Computed values

Within r2SCAN+rVV10, the reaction B-O + HCl → B-Cl + H-O of one molecule with one B-O bond in Si28B6P4O75 model of BPSG with three B and two P for every 14 Si (activated complex at one representative 1.36 Å bond, target B linked to 3 O, leaving-group O linked to 1 B and 1 Si at 137° to that bond) (remark: the glass is a bond-switching model; the attacked bond doesn't fully break) is found to have a Bader charge on the attacked B atom of 2.43 e, a QTAIM charge of the leaving O atom of -1.56 e, a net Bader charge on the reacting molecule's Cl of -0.69 e and a net Bader charge on the transferring H of 0.62 e. The reaction B-N + NH3 → B-NH2 + H-N of one molecule with one B-N bond in a-SiBCN (8 at.% H, Si28B24N54C8H10 supercell) (at one 1.45 Å bond picked as typical, with the attacked B bonded to 2 N and 1 C, and the leaving N to 1 B and 2 Si at angles of 104° and 116° to the bond, at the transition state) was studied in r2SCAN+rVV10 (remark: the glass is a bond-switching model; the attacked bond doesn't fully break), where its Bader charge on the attacked B atom equals 2.02 e, its QTAIM charge of the leaving N atom equals -2.14 e, its net Bader charge on the reacting molecule's N equals -1.48 e and its net Bader charge on the transferring H equals 0.50 e. The reaction B-N + H2 → B-H + H-N of one molecule with one B-N bond in sp²-bonded amorphous BN (before the molecule arrives at one representative 1.44 Å B–N bond, attacked B coordinated by 3 N, leaving N by 3 B at 110° and 119° to that bond) was studied in r2SCAN+rVV10 (remark: the glass is a bond-switching model), where its Bader charge on the attacked B atom equals 2.26 e and its QTAIM charge of the leaving N atom equals -2.26 e. The reaction B-O + NH3 → B-NH2 + H-O of one molecule with one B-O bond in amorphous Si30B8O72 (borosilicate glass, 4 B : 15 Si) (at one 1.36 Å bond picked for a low transition state, with the attacked B bonded to 3 O, and the leaving O to 1 B and 1 Si at an angle of 141° to the bond, at the transition state) was studied in r2SCAN+rVV10 (remark: the glass is a bond-switching model), where its Bader charge on the attacked B atom equals 2.40 e, its QTAIM charge of the leaving O atom equals -1.52 e, its net Bader charge on the reacting molecule's N equals -1.53 e and its net Bader charge on the transferring H equals 0.58 e.